Relaxed structures from a DFT study of interstitial H in InP (F-43m)

They can include metastable forms, forms that only their symmetry keeps from distorting, and reference structures, such as a clean host or a free molecule. Many lattices were held, and may come from another functional. Learned potentials proposed many of the starting structures, and made any amorphous part.

A supercell with the defect (1 H, 108 In and 108 P atoms, net moment 1 μB), relaxed in HSE06:
217
Lattice="0 0 17.7201 0 17.7203 0 -17.7203 0 0" pbc="T T T"
In -14.738 2.982 -0.001
In -8.864 2.956 0
In -2.951 2.957 0.002
In -14.765 8.857 0
In -8.86 8.86 -0.001
In -5.909 11.811 0.002
In -14.764 14.769 0.002
In -2.915 14.803 0.039
P -16.21 1.509 1.462
P -10.339 1.477 1.477
P -4.459 1.49 1.461
P -13.273 4.448 1.482
P -7.39 4.437 1.475
P -1.476 4.432 1.477
P -16.243 7.381 1.477
P -10.333 7.387 1.477
P -4.432 7.382 1.477
P -13.283 10.33 1.475
P -7.388 10.332 1.478
P -1.478 10.332 1.475
P -16.23 13.261 1.461
P -10.338 13.289 1.477
P -4.435 13.286 1.477
P -13.289 16.244 1.477
P -7.389 16.243 1.475
P -1.17 16.551 1.783
H -0.329 17.395 2.622
In -2.968 11.801 2.946
In -5.92 14.752 2.945
In -8.864 0 2.953
In -3.044 0.069 3.023
In -0.003 2.948 2.95
In -11.813 2.953 2.957
In -5.919 2.965 2.956
In -14.768 5.908 2.957
In -8.864 5.91 2.956
In -2.957 5.906 2.955
In -11.811 8.857 2.956
In -5.911 8.857 2.953
In -0.001 8.857 2.952
In -14.756 11.801 2.956
In -8.863 11.81 2.953
In -17.652 14.676 3.022
In -11.814 14.763 2.955
In -14.772 17.716 2.95
P -13.293 1.475 4.428
P -7.388 1.478 4.431
P -16.245 4.427 4.428
P -10.337 4.431 4.433
P -4.434 4.433 4.435
P -13.29 7.383 4.432
P -7.387 7.383 4.433
P -1.477 7.382 4.43
P -16.243 10.332 4.431
P -10.337 10.333 4.433
P -4.434 10.329 4.434
P -13.286 13.286 4.435
P -7.391 13.286 4.434
P -1.493 13.261 4.444
P -10.339 16.244 4.431
P -4.459 16.228 4.443
P -1.491 1.509 4.464
P -16.21 16.227 4.464
In -11.813 0.004 5.906
In -5.92 0.003 5.917
In -14.768 2.952 5.906
In -8.861 2.956 5.91
In -2.954 2.982 5.936
In -17.716 5.908 5.906
In -11.814 5.907 5.909
In -5.91 5.91 5.909
In -14.764 8.859 5.91
In -8.86 8.86 5.91
In -2.953 8.857 5.909
In -17.717 11.801 5.918
In -11.81 11.81 5.91
In -5.91 11.811 5.906
In -14.738 14.765 5.936
In -8.864 14.767 5.909
In -2.951 14.769 5.91
In -0.003 17.716 5.902
P -16.245 1.475 7.38
P -10.337 1.479 7.384
P -4.435 1.481 7.387
P -13.291 4.429 7.382
P -7.384 4.432 7.386
P -1.471 4.448 7.401
P -16.241 7.383 7.384
P -10.337 7.383 7.385
P -4.432 7.385 7.387
P -13.288 10.336 7.385
P -7.384 10.336 7.385
P -1.478 10.33 7.39
P -16.239 13.286 7.388
P -10.336 13.288 7.387
P -4.431 13.289 7.382
P -7.39 16.242 7.39
P -1.476 16.244 7.385
P -13.272 16.25 7.401
In -14.767 0.004 8.861
In -8.864 0.003 8.863
In -2.957 0.002 8.859
In -17.716 2.953 8.861
In -11.814 2.957 8.86
In -5.91 2.956 8.863
In -14.764 5.907 8.86
In -8.86 5.909 8.862
In -2.955 5.914 8.867
In -17.718 8.857 8.863
In -11.811 8.86 8.862
In -5.908 8.862 8.863
In -14.764 11.81 8.864
In -8.858 11.812 8.863
In -2.956 11.813 8.861
In -17.718 14.763 8.86
In -11.806 14.765 8.868
In -5.908 14.765 8.861
P -13.289 1.48 10.336
P -7.386 1.479 10.337
P -1.477 1.478 10.334
P -16.241 4.431 10.336
P -10.337 4.432 10.337
P -4.432 4.433 10.338
P -13.288 7.383 10.336
P -7.384 7.385 10.338
P -1.476 7.387 10.34
P -16.241 10.333 10.337
P -10.335 10.337 10.338
P -4.431 10.337 10.338
P -13.287 13.288 10.338
P -7.383 13.289 10.338
P -1.477 13.288 10.335
P -16.243 16.244 10.335
P -10.333 16.245 10.341
P -4.432 16.244 10.336
In -11.811 0.003 11.81
In -5.911 0 11.811
In -0.001 0 11.809
In -14.764 2.956 11.812
In -8.86 2.957 11.813
In -2.953 2.956 11.81
In -17.718 5.91 11.81
In -11.811 5.909 11.813
In -5.908 5.909 11.815
In -14.763 8.86 11.813
In -8.858 8.862 11.815
In -2.954 8.86 11.814
In -11.811 11.812 11.816
In -5.905 11.815 11.816
In 0 11.809 11.81
In -14.765 14.767 11.81
In -8.86 14.766 11.814
In -2.956 14.764 11.81
P -16.243 1.478 13.285
P -10.337 1.479 13.287
P -4.434 1.48 13.282
P -13.288 4.432 13.289
P -7.384 4.432 13.29
P -1.479 4.437 13.283
P -16.241 7.383 13.287
P -10.335 7.385 13.29
P -4.431 7.385 13.29
P -13.288 10.336 13.29
P -7.383 10.338 13.291
P -1.475 10.332 13.285
P -16.24 13.286 13.282
P -10.335 13.289 13.291
P -4.43 13.29 13.292
P -13.283 16.242 13.283
P -7.387 16.245 13.286
P -1.478 16.243 13.284
In -14.756 0.003 14.753
In -8.863 0 14.763
In -17.718 2.965 14.754
In -11.81 2.956 14.763
In -5.909 2.953 14.764
In -14.764 5.91 14.764
In -8.858 5.909 14.765
In -2.956 5.908 14.766
In -11.811 8.862 14.765
In -5.906 8.863 14.768
In 0 8.857 14.763
In -14.768 11.811 14.764
In -8.857 11.815 14.768
In -2.951 11.811 14.764
In -11.812 14.765 14.766
In -5.909 14.769 14.765
In -0.008 14.753 14.753
In -2.968 17.712 14.754
P -13.287 1.481 16.239
P -7.391 1.48 16.239
P -1.493 1.491 16.214
P -16.239 4.433 16.239
P -10.336 4.433 16.241
P -4.431 4.429 16.242
P -13.287 7.385 16.241
P -7.383 7.385 16.242
P -1.477 7.382 16.242
P -16.24 10.329 16.239
P -10.335 10.337 16.242
P -4.43 10.338 16.243
P -13.292 13.29 16.242
P -7.382 13.29 16.244
P -1.477 13.286 16.239
P -16.23 16.228 16.214
P -10.338 16.244 16.242
P -4.432 16.242 16.241
In -17.651 0.07 17.628
In -11.814 0.002 17.717
In -17.718 5.906 17.717
In -11.806 5.914 17.718
In -5.908 5.908 17.718
In -2.956 8.857 17.717
In -11.813 11.813 17.717
In -0.007 11.801 17.705
In -8.863 14.764 17.717
In -5.919 17.713 17.705
